Ca2BaO3 [P-3m1], at a temperature of 300 K by r2SCAN meta-GGA → intragrain lattice thermal conductivity along a for a grain size of 100 nm 3.6 W/m-K, lattice thermal conductivity along the b axis within a single 100 nm grain 3.6 W/m-K, lattice thermal conductivity along the c axis within a single 100 nm grain 2.0 W/m-K
Cr2Ag2SbS6 [C2/m], at a temperature of 600 K by r2SCAN meta-GGA → intragrain lattice thermal conductivity along a for a grain size of 100 nm 2.1 W/m-K, lattice thermal conductivity along the b axis within a single 100 nm grain 1.9 W/m-K, lattice thermal conductivity along the c axis within a single 100 nm grain 1.9 W/m-K
AlNiY3S7 [P63], at a temperature of 300 K by r2SCAN meta-GGA → intragrain lattice thermal conductivity along a for a grain size of 100 nm 1.2 W/m-K, lattice thermal conductivity along the b axis within a single 100 nm grain 1.2 W/m-K, lattice thermal conductivity along the c axis within a single 100 nm grain 2.0 W/m-K
Al4GaAgS8 [P-42m], at a temperature of 600 K by r2SCAN meta-GGA → intragrain lattice thermal conductivity along a for a grain size of 100 nm 2.0 W/m-K, lattice thermal conductivity along the b axis within a single 100 nm grain 2.0 W/m-K, lattice thermal conductivity along the c axis within a single 100 nm grain 0.34 W/m-K
ZnBaGeSe4 [Ama2], at a temperature of 600 K by r2SCAN+rVV10 → intragrain lattice thermal conductivity along a for a grain size of 100 nm 0.56 W/m-K, lattice thermal conductivity along the b axis within a single 100 nm grain 0.70 W/m-K, lattice thermal conductivity along the c axis within a single 100 nm grain 1.1 W/m-K
SrCaMgAs2 [Cmc21], at 600 K by r2SCAN+rVV10 → intragrain lattice thermal conductivity along a for a grain size of 100 nm 1.5 W/m-K, lattice thermal conductivity along the b axis within a single 100 nm grain 0.96 W/m-K, lattice thermal conductivity along the c axis within a single 100 nm grain 1.1 W/m-K
AlCa3P3 [Cmce], at a temperature of 300 K by r2SCAN meta-GGA → intragrain lattice thermal conductivity along a for a grain size of 100 nm 1.9 W/m-K, lattice thermal conductivity along the b axis within a single 100 nm grain 2.0 W/m-K, lattice thermal conductivity along the c axis within a single 100 nm grain 2.1 W/m-K
MnBO3 [C2/c], at a temperature of 600 K by r2SCAN+U → intragrain lattice thermal conductivity along a for a grain size of 100 nm 5.1 W/m-K, lattice thermal conductivity along the b axis within a single 100 nm grain 8.5 W/m-K, lattice thermal conductivity along the c axis within a single 100 nm grain 3.4 W/m-K